First-principles data

* F⁻ production by DEA to gas-phase CF₃CHO with CF₂CHO as the neutral fragment, parent molecule: trifluoroacetaldehyde: CCSD(T)//ωB97X-D3(BJ) (remark: not checked against measurements) thermodynamic threshold energy at 0 K 1.58 eV